Computed values

* monoclinic ordered Nb0.5Ta0.5Al3 [C2/m, monoclinic]: PBEsol lowest optical phonon at the zone centre (negative if imaginary) 145.9 cm⁻¹